Formula, Symmetry, Method, Result
Fr2K(CO3)2, C2/m, DFT-r2SCAN, imaginary part of the interband dielectric function at 3 eV 0.00; imaginary part of the interband dielectric function at 5 eV 0.00
orthorhombic InAu3Ca4, Pmmm, DFT-r2SCAN, imaginary part of the interband dielectric function at 0.5 eV 119; imaginary part of the interband dielectric function at 0.75 eV 53; imaginary part of the interband dielectric function at 1 eV 20; imaginary part of the interband dielectric function at 1.25 eV 11; imaginary part of the interband dielectric function at 1.5 eV 7.2; imaginary part of the interband dielectric function at 2 eV 4.0
cubic Zn2CuRh, Fm-3m, DFT-r2SCAN, imaginary part of the interband dielectric function at 0.5 eV 40; imaginary part of the interband dielectric function at 0.75 eV 25; imaginary part of the interband dielectric function at 1 eV 6.5; imaginary part of the interband dielectric function at 1.25 eV 5.2; imaginary part of the interband dielectric function at 1.5 eV 9.6; imaginary part of the interband dielectric function at 2 eV 12
monoclinic Al2Au4Ag3, C2/m, DFT-r2SCAN, imaginary part of the interband dielectric function at 0.5 eV 83; imaginary part of the interband dielectric function at 0.75 eV 62; imaginary part of the interband dielectric function at 1 eV 53; imaginary part of the interband dielectric function at 1.25 eV 36; imaginary part of the interband dielectric function at 1.5 eV 25; imaginary part of the interband dielectric function at 2 eV 12
rhombohedral Au12Pd5Sr2, R-3m, DFT-r2SCAN, imaginary part of the interband dielectric function at 3 eV 12; imaginary part of the interband dielectric function at 5 eV 4.3
cubic Al2NiTa3N, Fd-3m, DFT-r2SCAN, imaginary part of the interband dielectric function at 3 eV 15; imaginary part of the interband dielectric function at 5 eV 9.6
orthorhombic Ga2Zn10Y, Fmmm, DFT-r2SCAN, imaginary part of the interband dielectric function at 3 eV 18; imaginary part of the interband dielectric function at 5 eV 4.1
hexagonal Al2Pd3La, P6/mmm, DFT-r2SCAN, imaginary part of the interband dielectric function at 0.5 eV 48; imaginary part of the interband dielectric function at 0.75 eV 29; imaginary part of the interband dielectric function at 1 eV 31; imaginary part of the interband dielectric function at 1.25 eV 21; imaginary part of the interband dielectric function at 1.5 eV 16; imaginary part of the interband dielectric function at 2 eV 12
Zn4TlP3, R-3m, DFT-r2SCAN, imaginary part of the interband dielectric function at 0.5 eV 0.69; imaginary part of the interband dielectric function at 0.75 eV 0.30; imaginary part of the interband dielectric function at 1 eV 0.48; imaginary part of the interband dielectric function at 1.25 eV 0.94; imaginary part of the interband dielectric function at 1.5 eV 1.6; imaginary part of the interband dielectric function at 2 eV 3.1
orthorhombic Ga3ZnZr4, Pmm2, DFT-r2SCAN, imaginary part of the interband dielectric function at 0.5 eV 37; imaginary part of the interband dielectric function at 0.75 eV 31; imaginary part of the interband dielectric function at 1 eV 26; imaginary part of the interband dielectric function at 1.25 eV 21; imaginary part of the interband dielectric function at 1.5 eV 18; imaginary part of the interband dielectric function at 2 eV 10
orthorhombic AlGa2In, Pmmm, DFT-r2SCAN, imaginary part of the interband dielectric function at 3 eV 6.1; imaginary part of the interband dielectric function at 5 eV 1.5
Pd4Ge, Cmmm, DFT-r2SCAN, imaginary part of the interband dielectric function at 3 eV 12; imaginary part of the interband dielectric function at 5 eV 5.9
hexagonal In3PtPd2Sc3, P-62m, DFT-r2SCAN, imaginary part of the interband dielectric function at 0.5 eV 27; imaginary part of the interband dielectric function at 0.75 eV 25; imaginary part of the interband dielectric function at 1 eV 32; imaginary part of the interband dielectric function at 1.25 eV 26; imaginary part of the interband dielectric function at 1.5 eV 25; imaginary part of the interband dielectric function at 2 eV 24
tetragonal Au2Mg9Ba, I4_1/amd, DFT-r2SCAN, imaginary part of the interband dielectric function at 3 eV 7.3; imaginary part of the interband dielectric function at 5 eV 2.2
MgAuGa, P-62m, DFT-r2SCAN, imaginary part of the interband dielectric function at 0.5 eV 103; imaginary part of the interband dielectric function at 0.75 eV 77; imaginary part of the interband dielectric function at 1 eV 46; imaginary part of the interband dielectric function at 1.25 eV 38; imaginary part of the interband dielectric function at 1.5 eV 25; imaginary part of the interband dielectric function at 2 eV 18
trigonal PtRhSb2, P-3m1, DFT-r2SCAN, imaginary part of the interband dielectric function at 3 eV 8.5; imaginary part of the interband dielectric function at 5 eV 10
orthorhombic In5AuSr2, Cmcm, DFT-r2SCAN, imaginary part of the interband dielectric function at 0.5 eV 56; imaginary part of the interband dielectric function at 0.75 eV 61; imaginary part of the interband dielectric function at 1 eV 37; imaginary part of the interband dielectric function at 1.25 eV 32; imaginary part of the interband dielectric function at 1.5 eV 33; imaginary part of the interband dielectric function at 2 eV 23
tetragonal GaNbMn2, P4/mmm, DFT-r2SCAN, imaginary part of the interband dielectric function at 3 eV 21; imaginary part of the interband dielectric function at 5 eV 11
hexagonal Ti3C2S, P6_3/mmc, DFT-r2SCAN, imaginary part of the interband dielectric function at 3 eV 10; imaginary part of the interband dielectric function at 5 eV 11
tetragonal PdCoZr6, I4/mmm, DFT-r2SCAN, imaginary part of the interband dielectric function at 3 eV 14; imaginary part of the interband dielectric function at 5 eV 8.9
tetragonal GaAu7Ca2, P-4m2, DFT-r2SCAN, imaginary part of the interband dielectric function at 0.5 eV 110; imaginary part of the interband dielectric function at 0.75 eV 66; imaginary part of the interband dielectric function at 1 eV 35; imaginary part of the interband dielectric function at 1.25 eV 23; imaginary part of the interband dielectric function at 1.5 eV 17; imaginary part of the interband dielectric function at 2 eV 9.9
orthorhombic Mg5Ca, Cmmm, DFT-r2SCAN, imaginary part of the interband dielectric function at 0.5 eV 110; imaginary part of the interband dielectric function at 0.75 eV 56; imaginary part of the interband dielectric function at 1 eV 35; imaginary part of the interband dielectric function at 1.25 eV 25; imaginary part of the interband dielectric function at 1.5 eV 17; imaginary part of the interband dielectric function at 2 eV 8.6
hexagonal Ba3NiC3N3, P6_3/m, DFT-r2SCAN, imaginary part of the interband dielectric function at 0.5 eV 1.3; imaginary part of the interband dielectric function at 0.75 eV 0.80; imaginary part of the interband dielectric function at 1 eV 2.9; imaginary part of the interband dielectric function at 1.25 eV 14; imaginary part of the interband dielectric function at 1.5 eV 16; imaginary part of the interband dielectric function at 2 eV 7.9
ErTiSi, P4/nmm, DFT-r2SCAN, imaginary part of the interband dielectric function at 0.5 eV 20; imaginary part of the interband dielectric function at 0.75 eV 20; imaginary part of the interband dielectric function at 1 eV 19; imaginary part of the interband dielectric function at 1.25 eV 24; imaginary part of the interband dielectric function at 1.5 eV 17; imaginary part of the interband dielectric function at 2 eV 19
monoclinic Cu2Ca2Si, C2/c, DFT-r2SCAN, imaginary part of the interband dielectric function at 3 eV 7.5; imaginary part of the interband dielectric function at 5 eV 5.4
orthorhombic Sn3InCa4, Pmm2, DFT-r2SCAN, imaginary part of the interband dielectric function at 0.5 eV 7.1; imaginary part of the interband dielectric function at 0.75 eV 6.8; imaginary part of the interband dielectric function at 1 eV 7.9; imaginary part of the interband dielectric function at 1.25 eV 9.0; imaginary part of the interband dielectric function at 1.5 eV 13; imaginary part of the interband dielectric function at 2 eV 14
Sn3Sb, P4/mmm, r²SCAN+rVV10, imaginary part of the interband dielectric function at 3 eV 3.9; imaginary part of the interband dielectric function at 5 eV 3.7
tetragonal PtRh4La2As3, P-4m2, DFT-r2SCAN, imaginary part of the interband dielectric function at 0.5 eV 66; imaginary part of the interband dielectric function at 0.75 eV 47; imaginary part of the interband dielectric function at 1 eV 30; imaginary part of the interband dielectric function at 1.25 eV 30; imaginary part of the interband dielectric function at 1.5 eV 23; imaginary part of the interband dielectric function at 2 eV 19
tetragonal BiAg2CaSb, P4/nmm, r²SCAN+rVV10, imaginary part of the interband dielectric function at 3 eV 17; imaginary part of the interband dielectric function at 5 eV 5.6
C15 Pt2Gd, -, DFT-r2SCAN, imaginary part of the interband dielectric function at 0.5 eV 46; imaginary part of the interband dielectric function at 0.75 eV 62; imaginary part of the interband dielectric function at 1 eV 34; imaginary part of the interband dielectric function at 1.25 eV 26; imaginary part of the interband dielectric function at 1.5 eV 24; imaginary part of the interband dielectric function at 2 eV 32
Ni3PdZn4, R-3m, DFT-r2SCAN, imaginary part of the interband dielectric function at 3 eV 8.3; imaginary part of the interband dielectric function at 5 eV 6.8
tetragonal Mo2B, -, DFT-r2SCAN, imaginary part of the interband dielectric function at 0.5 eV 58; imaginary part of the interband dielectric function at 0.75 eV 31; imaginary part of the interband dielectric function at 1 eV 27; imaginary part of the interband dielectric function at 1.25 eV 29; imaginary part of the interband dielectric function at 1.5 eV 26; imaginary part of the interband dielectric function at 2 eV 27